{"formula": "BeZn3S4", "sg": "P-43m", "xc": "AK13", "mean electronic relative permittivity": 4.767, "long-wavelength refractive index (mean over directions)": 2.183, "birefringence (extraordinary less ordinary index)": 0.000}
{"formula": "Na9PTe3", "sg": "Pm-3m", "xc": "GGA-PBEsol", "remark": "doubtful", "mean electronic relative permittivity": 5.443, "long-wavelength refractive index (mean over directions)": 2.333}
{"formula": "In₂Si₂S₅O", "sg": "Cm", "xc": "GGA-PBEsol", "remark": "doubtful", "mean electronic relative permittivity": 7.471, "long-wavelength refractive index (mean over directions)": 2.733}
{"formula": "Ca₂AuP", "sg": "R3m", "xc": "GGA-PBEsol", "remark": "doubtful", "mean electronic relative permittivity": 13.75, "long-wavelength refractive index (mean over directions)": 3.708}
{"formula": "B₄P₃As", "sg": "I4̄2m", "xc": "EV93", "mean electronic relative permittivity": 9.245, "long-wavelength refractive index (mean over directions)": 3.041}
{"formula": "CsBH₂F₂", "sg": "P1", "xc": "GGA-PBEsol", "mean electronic relative permittivity": 2.116, "long-wavelength refractive index (mean over directions)": 1.455}
{"formula": "ordered In₀.₄Ga₀.₆P", "sg": "Imm2", "xc": "GGA-PBEsol", "remark": "doubtful", "mean electronic relative permittivity": 11.05, "long-wavelength refractive index (mean over directions)": 3.325}
{"formula": "Be₃Cd₃SeTe₅", "sg": "P3m1", "xc": "GGA-PBEsol", "remark": "doubtful", "mean electronic relative permittivity": 8.070, "long-wavelength refractive index (mean over directions)": 2.841}
{"formula": "SrTiIrAl", "sg": "F-43m", "xc": "N12", "remark": "doubtful", "mean electronic relative permittivity": 33.43, "long-wavelength refractive index (mean over directions)": 5.782}
{"formula": "Li₆WO₆", "sg": "R3̄", "case": "at the lattice parameters of Li₆UO₆", "xc": "GGA-PBEsol", "mean electronic relative permittivity": 3.217, "long-wavelength refractive index (mean over directions)": 1.794, "birefringence (extraordinary less ordinary index)": -0.057}
{"formula": "SrPb₂Te₃", "sg": "Immm", "xc": "EV93", "mean electronic relative permittivity": 13.38, "long-wavelength refractive index (mean over directions)": 3.659}
{"formula": "rock-salt NaF", "sg": "Fm-3m", "xc": "GGA-PBEsol", "mean electronic relative permittivity": 1.883, "long-wavelength refractive index (mean over directions)": 1.372, "birefringence (extraordinary less ordinary index)": 0.000, "experiment": "electronic permittivity = 1.74, refractive index = 1.3 (at 589 nm)"}
{"formula": "orthorhombic KAlO₂", "case": "(001) plane strained biaxially by +0.8%", "xc": "r²SCAN", "mean electronic relative permittivity": 2.583, "long-wavelength refractive index (mean over directions)": 1.607, "experiment": "unstrained KAlO2 (Pbca): refractive index = 1.603 (at 589 nm)"}
{"formula": "ordered TaPtAl₀.₅In₀.₅", "sg": "P4̄m2", "xc": "GGA-PBEsol", "remark": "doubtful", "mean electronic relative permittivity": 22.39, "long-wavelength refractive index (mean over directions)": 4.732}
{"formula": "YGeNO₂", "sg": "I2₁2₁2₁", "xc": "GGA-PBEsol", "remark": "doubtful", "mean electronic relative permittivity": 6.114, "long-wavelength refractive index (mean over directions)": 2.473}
{"formula": "PbZrS₃", "sg": "Pm3̄m", "xc": "GGA-PBEsol", "remark": "doubtful", "mean electronic relative permittivity": 16.02, "long-wavelength refractive index (mean over directions)": 4.003}
{"formula": "ordered CaHf₀.₅Ti₀.₅O₃", "sg": "P4/mbm", "xc": "AK13", "mean electronic relative permittivity": 4.712, "long-wavelength refractive index (mean over directions)": 2.171, "birefringence (extraordinary less ordinary index)": 0.018}
{"formula": "Na2AgCoCl6", "sg": "P-3m1", "xc": "GGA-PBEsol", "remark": "doubtful", "mean electronic relative permittivity": 3.464, "long-wavelength refractive index (mean over directions)": 1.861}
{"formula": "RbSnBi", "sg": "P63mc", "xc": "GGA-PBEsol", "remark": "doubtful", "mean electronic relative permittivity": 19.56, "long-wavelength refractive index (mean over directions)": 4.423}
{"formula": "NaBa₂O₆Br", "sg": "Fm3̄m", "xc": "GGA-PBEsol", "remark": "doubtful", "mean electronic relative permittivity": 4.060, "long-wavelength refractive index (mean over directions)": 2.015}
{"formula": "SrH2F4", "sg": "Fddd", "xc": "EV93", "mean electronic relative permittivity": 1.936, "long-wavelength refractive index (mean over directions)": 1.391}
{"formula": "MgCd2SSe2", "sg": "Cm", "xc": "GGA-PBEsol", "remark": "doubtful", "mean electronic relative permittivity": 6.107, "long-wavelength refractive index (mean over directions)": 2.471}
{"formula": "CuAu-ordered In₀.₅Ga₀.₅P", "case": "(001) plane strained biaxially by -1.2%", "xc": "GGA-PBEsol", "remark": "doubtful", "mean electronic relative permittivity": 11.23, "long-wavelength refractive index (mean over directions)": 3.351}
{"formula": "ordered Mg₂TeI₁.₅Br₀.₅", "sg": "Cm", "xc": "EV93", "mean electronic relative permittivity": 5.045, "long-wavelength refractive index (mean over directions)": 2.246}
{"formula": "NaHSe", "sg": "C2/m", "xc": "N12", "mean electronic relative permittivity": 3.062, "onset of strong absorption (10 per μm) [eV]": 3.620, "reflectance at 589 nm [%]": 10.78, "refractive index at 589 nm": 1.977, "extinction coefficient at 589 nm": 0.000, "refractive index at 193 nm": 1.744}
{"formula": "rhombohedral KNbO3", "sg": "R3m", "xc": "DFT-LDA", "mean electronic relative permittivity": 5.536, "long-wavelength refractive index (mean over directions)": 2.353, "birefringence (extraordinary less ordinary index)": -0.087, "experiment": "KNbO3 (Amm2): electronic permittivity = 4.5 (single crystal, at 1060 nm, square of refractive index at 1.06 um), refractive index = 2.3, size of the birefringence = 0.1478 (single crystal)"}
{"formula": "Hg₂Zn₅Te₇", "sg": "I4̄m2", "xc": "r²SCAN", "remark": "doubtful", "mean electronic relative permittivity": 9.384, "long-wavelength refractive index (mean over directions)": 3.063}
{"formula": "CsZnP", "sg": "P6̄m2", "xc": "GGA-PBEsol", "remark": "doubtful", "mean electronic relative permittivity": 8.588, "long-wavelength refractive index (mean over directions)": 2.930}
{"formula": "ordered AgCl₀.₅I₀.₅", "sg": "P3m1", "case": "+1.5% [112̄0] uniaxial strain, lateral dimensions fixed", "xc": "GGA-PBEsol", "remark": "doubtful", "mean electronic relative permittivity": 4.918, "long-wavelength refractive index (mean over directions)": 2.218}
{"formula": "Cs₂InBiI₆", "sg": "R3", "xc": "r²SCAN", "remark": "doubtful", "mean electronic relative permittivity": 6.764, "long-wavelength refractive index (mean over directions)": 2.601}
{"formula": "Au₃NbSeTe₃", "sg": "R3m", "xc": "GGA-PBEsol", "remark": "doubtful", "mean electronic relative permittivity": 10.74, "long-wavelength refractive index (mean over directions)": 3.277}
{"formula": "Al₆P₄SbAs", "sg": "C222", "xc": "HLE16", "mean electronic relative permittivity": 7.351, "long-wavelength refractive index (mean over directions)": 2.711}